r2SCAN+D3(BJ) gives Br substituting for S in 2H-MoSSe (P63mc) (1 in 8) (remark: doubtful: the moment doesn't fit the electron count, so bands are partly filled on this k-mesh) a M<sub>tot</sub> per cell of 0.621 μ_B and a maximum site-projected spin moment of 0.184 μ_B.
DFT-r2SCAN gives a C<sub>N</sub> center in Li<sub>4</sub>NH (lithium nitride hydride) (I4<sub>1</sub>/a, no. 88) (1 in 10) a M<sub>tot</sub> per cell of 1 μ_B and a maximum site-projected spin moment of 0.484 μ_B.
optB88-vdW gives a neutral v<sub>Sb</sub> center (site 3 of 3) in Al<sub>6</sub>P<sub>2</sub>AsSb<sub>3</sub> (Pmm2, no. 25) (48-atom cell) a M<sub>tot</sub> per cell of 0.966 μ_B and a maximum site-projected spin moment of 0.235 μ_B.
DFT (LDA) gives a Fe<sub>Mo</sub> center (next to 6 S) in Mo<sub>2</sub>S<sub>3</sub>Se (Pmn2<sub>1</sub>, no. 31) (12.5% Fe) a M<sub>tot</sub> per cell of 2.002 μ_B and a maximum site-projected spin moment of 1.931 μ_B.
DFT-HSE06 predicts that a neutral v<sub>N</sub> center (site 8 of 8) in GaAl<sub>7</sub>N<sub>8</sub> (Cm, no. 8) (32-atom cell) (remark: doubtful) has a M<sub>tot</sub> per cell of 0.500 μ_B and a maximum site-projected spin moment of 0.051 μ_B.
DFT-r2SCAN gives a neutral H vacancy in NaOH (Pbcm) (24-atom cell) a M<sub>tot</sub> per cell of 1 μ_B and a maximum site-projected spin moment of 0.710 μ_B.
DFT-PBEsol gives a neutral As vacancy in In2AsP (P-4m2) (32-atom cell) (remark: doubtful) a M<sub>tot</sub> per cell of 0.238 μ_B and a maximum site-projected spin moment of 0.007 μ_B.
DFT-PBE gives Ga substituting for Si (site 2 of 3) in Ge3Si3N8 (Pm) (1 in 6) (remark: doubtful: the moment doesn't fit the electron count, so bands are partly filled on this k-mesh) a M<sub>tot</sub> per cell of 0.699 μ_B and a maximum site-projected spin moment of 0.225 μ_B.
PBE+U gives a N<sub>O</sub> center (4-fold site) in HgZnO<sub>2</sub> (R3m, no. 160) (7.14% N) a M<sub>tot</sub> per cell of 1.038 μ_B and a maximum site-projected spin moment of 0.128 μ_B.
DFT-PBE predicts that V substituting for Hf in HfGeO4 (Pmn21) (1 in 4) has a M<sub>tot</sub> per cell of 1 μ_B and a maximum site-projected spin moment of 1.048 μ_B.
DFT-PBEsol predicts that an In<sub>Zn</sub> center (site 1 of 5) in MgZn<sub>5</sub>S<sub>3</sub>Se<sub>3</sub> (P3m1, no. 156) (1 in 15) (remark: doubtful: the moment doesn't fit the electron count, so bands are partly filled on this k-mesh) has a M<sub>tot</sub> per cell of 0.875 μ_B and a maximum site-projected spin moment of 0.196 μ_B.
PBEsol+D3 gives Ga substituting for Si (site 1 of 2) in Mg4SnGeSi2N8 (P1) (1 in 4) a M<sub>tot</sub> per cell of 0.971 μ_B and a maximum site-projected spin moment of 0.225 μ_B.
DFT-PBE predicts that a Sb<sub>Cd</sub> center in zinc-blende cadmium telluride (F-43m, no. 216) (1 in 16) (remark: doubtful) has a M<sub>tot</sub> per cell of 0.926 μ_B.
DFT-PBE predicts that an In<sub>W</sub> center in a sheet of WTe<sub>2</sub> (tungsten telluride) (8.33% In) has a M<sub>tot</sub> per cell of 1 μ_B and a maximum site-projected spin moment of 0.095 μ_B.
DFT-PBE gives N substituting for O (next to 1 W) in WMoO6 (P4mm) (4.17% N) a M<sub>tot</sub> per cell of 1.001 μ_B and a maximum site-projected spin moment of 0.572 μ_B.
vdW-DF-cx gives a Mn<sub>Ru</sub> center (next to 1 Ge, 6 Ru and 6 Si) in Ru<sub>4</sub>GeSi<sub>3</sub> (R3, no. 146) (6.25% Mn) (remark: doubtful: the moment doesn't fit the electron count, so bands are partly filled on this k-mesh) a M<sub>tot</sub> per cell of 0.900 μ_B and a maximum site-projected spin moment of 0.887 μ_B.
DFT-PBEsol predicts that a neutral v<sub>Al</sub> center in rhombohedral perovskite AlLaO<sub>3</sub> (40-atom cell) (remark: doubtful) has a M<sub>tot</sub> per cell of 3 μ_B.
WC gives a Cu<sub>Zn</sub> center (site 1 of 3) in CdZn<sub>3</sub>O<sub>4</sub> (Pm, no. 6) (1 in 12) a M<sub>tot</sub> per cell of 1.034 μ_B and a maximum site-projected spin moment of 0.565 μ_B.
r2SCAN+rVV10 predicts that a Ge<sub>In</sub> center (site 1 of 2) in rhombohedral indium monoselenide (1 in 14) (remark: doubtful) has a M<sub>tot</sub> per cell of 0.484 μ_B and a maximum site-projected spin moment of 0.061 μ_B.
DFT-PBEsol predicts that a Cu<sub>Zn</sub> center in sphalerite (zinc(II) sulfide) (25% Cu) (remark: doubtful) has a M<sub>tot</sub> per cell of 0.312 μ_B and a maximum site-projected spin moment of 0.111 μ_B.
rev-vdW-DF2 predicts that an Al<sub>Cd</sub> center in Mg<sub>2</sub>CdZnTe<sub>4</sub> (P3m1, no. 156) (1 in 4) (remark: doubtful) has a M<sub>tot</sub> per cell of 0.233 μ_B and a maximum site-projected spin moment of 0.022 μ_B.
DFT-PBEsol predicts that an In<sub>Hg</sub> center (site 1 of 2) in CsK<sub>3</sub>Hg<sub>4</sub>Sb<sub>4</sub> (P2/m, no. 10) (12.5% In) (remark: doubtful) has a M<sub>tot</sub> per cell of 0.334 μ_B and a maximum site-projected spin moment of 0.034 μ_B.
DFT-PBE predicts that a N<sub>O</sub> center (next to 3 Mg and 1 Zn) in MgZnO<sub>2</sub> (P3m1, no. 156) (under +0.8% of biaxial strain in the (0001) plane, 8.33% N) has a M<sub>tot</sub> per cell of 0.997 μ_B.
B3LYP gives a neutral Al<sub>P</sub> center in wurtzite aluminium phosphide (P6<sub>3</sub>mc, no. 186) (36-atom cell) a M<sub>tot</sub> per cell of 2 μ_B and a maximum site-projected spin moment of 0.181 μ_B.
DFT-PBEsol predicts that a Ti<sub>Ga</sub> center (site 4 of 5) in InGa<sub>5</sub>P<sub>5</sub>As (P3m1, no. 156) (20% Ti) has a M<sub>tot</sub> per cell of 0.999 μ_B and a maximum site-projected spin moment of 0.738 μ_B.
RPBE predicts that a Ge<sub>Al</sub> center (site 3 of 6) in triclinic Mn<sub>4</sub>Al<sub>11</sub> (1 in 22) has a M<sub>tot</sub> per cell of 1.002 μ_B and a maximum site-projected spin moment of 1.063 μ_B.
revTPSS predicts that an I<sub>Se</sub> center (site 1 of 2) in LiGaSe<sub>2</sub> (lithium selenogallate) (Pna2<sub>1</sub>, no. 33) (1 in 16) has a M<sub>tot</sub> per cell of 1 μ_B and a maximum site-projected spin moment of 0.243 μ_B.
RPBE predicts that a neutral v<sub>Ge</sub> center (site 2 of 2) in GeSi<sub>2</sub>N<sub>4</sub> (Pm, no. 6) (28-atom cell) has a M<sub>tot</sub> per cell of 4 μ_B and a maximum site-projected spin moment of 0.999 μ_B.
DFT-PBE gives a neutral v<sub>O</sub> center (site 1 of 7) in La<sub>2</sub>Ti<sub>2</sub>O<sub>7</sub> (lanthanum dititanate) (Cmc2<sub>1</sub>, no. 36) (44-atom cell) (remark: doubtful) a M<sub>tot</sub> per cell of 0.210 μ_B and a maximum site-projected spin moment of 0.059 μ_B.
SCAN gives a Bi<sub>Ge</sub> center (site 2 of 2) in Ge<sub>3</sub>SiO<sub>8</sub> (C2, no. 5) (16.7% Bi) a M<sub>tot</sub> per cell of 1 μ_B and a maximum site-projected spin moment of 0.288 μ_B.
DFT-PBE predicts that a neutral v<sub>Ge</sub> center in rutile germanium oxide (P4<sub>2</sub>/mnm, no. 136) (24-atom cell) has a M<sub>tot</sub> per cell of 3.942 μ_B and a maximum site-projected spin moment of 0.507 μ_B.
DFT-PBEsol predicts that a Fe<sub>Zn</sub> center (site 7 of 7) in MgZn<sub>7</sub>O<sub>8</sub> (P3m1, no. 156) (1 in 21) (remark: doubtful: the moment doesn't fit the electron count, so bands are partly filled on this k-mesh) has a M<sub>tot</sub> per cell of 4.25 μ_B and a maximum site-projected spin moment of 3.314 μ_B.